When monoclinic Cu2Y3Si4 (C2/m) is calculated with r²SCAN, the EFG Vzz (Cu) is 3.34 ×10²¹ V/m², the Cu quadrupolar asymmetry parameter ηQ is 0.37, the absolute value of the nuclear quadrupole coupling constant of copper is 17.7 MHz and the highest-frequency Cu NQR line is 9.08 MHz. When orthorhombic Ir6Ni5Co (Immm) is calculated with r²SCAN, the average Bader volume of Co is 9.3 Å^3, the average Bader volume of Ni is 9.5 Å^3 and the average Bader volume of Ir is 15.5 Å^3. We ran r²SCAN shifted to the HSE06 gap on monoclinic LiNa2K3TeO6 (Cc) and found that its long-wavelength index of refraction is 1.67, its ε∞ is 2.80, its refractive index n (λ = 589 nm) is 1.70, its optical birefringence (λ → ∞) is 0.020, its birefringence Δn at 589 nm is 0.021 and its Vd is 41. We ran r²SCAN on tetragonal ZnMg2Sr3 (P4/mmm) and found that its lightness in the CIE L*a*b* color space is 82, its a* value is -3, its b* is 1 and its CIELAB chroma C* is 3. We ran r²SCAN shifted to the HSE06 gap on NaNd2RuO6 (P21/c) and found that its refractive index along the c axis at 589 nm is 2.28, its index of refraction for 589 nm light polarized perpendicular to the bc-plane is 2.34 and its real part of the refractive index for E ∥ b at 589 nm is 2.34. We ran r²SCAN on tetragonal AlNi2Zr2Sb (I-42d) and found that its average volume per atom is 18 Å³ per atom. We ran r²SCAN on YIrZn (Cmcm) and found that its worst-axis ρ0λ is 26.8 ×10⁻¹⁶ Ω m². We ran r²SCAN on DyIrSi (Pnma) and found that its worst-axis ρ0λ is 33.9 ×10⁻¹⁶ Ω m². When tetragonal Pt9Mg2Ge (P4/mmm) is calculated with r²SCAN, the Drude plasma frequency is 4.29 eV, the rms electron group velocity at EF is 3.83 ×10⁵ m/s, the product of resistivity and mean free path is 11.1 ×10⁻¹⁶ Ω m², the ħω_p,min is 3.60 eV, the max. plasma freq. is 4.60 eV and the resistivity–mean free path product along the best axis is 9.80 ×10⁻¹⁶ Ω m². We ran r²SCAN on tetragonal HgNaRb2F6 (I4/mmm) and found that its Curie temperature TC is 6.2 K, its mean-field transition temperature TMF is 10 K, its Curie–Weiss temperature is 10 K, its width of the magnon spectrum is 17 meV, its spin wave stiffness D is 22 meV Å² and its exchange stiffness is 0.05 pJ/m. We ran r²SCAN on tetragonal Ir6WTa (P4/mmm) and found that its total DOS at the Fermi energy calculated with SOC is 0.37 per eV per atom and its spin-orbit-corrected cohesive energy E_coh is 7.21 eV per atom. We ran r²SCAN on tetragonal GaMnY2C (P4/mmm) and found that its largest local spin moment inside an integration sphere is 3.06 Bohr magnetons.